When La6SnPbO4 (space group Cmmm) is calculated with revTPSS (remark: doubtful: it includes the strain energy of another functional's geometry), the energy of mixing ΔE_mix (reference states: La3SnO2 and La3PbO2, both in space group I4/mmm) is 0.055 meV/atom.